Simulation summary

Compound; Space group; Theory; Result
monoclinic CsErW₂O₈; C2/c, no. 15; r²SCAN; "D_calc 8.12 g/cc; energy relative to competing phases 5 meV atom⁻¹"
Rb2PbO2; P-1; r2SCAN+rVV10; energy cost of the most favourable interchange of two atoms of different species 0.96 eV
SrMg2Ga2N4; Cm; HSE; E_f -0.7 eV/atom
Al2SiSe; I-42d; HSE; "calculated minimum direct band gap 1.96 eV; calculated E_g (with SOC) 1.77 eV"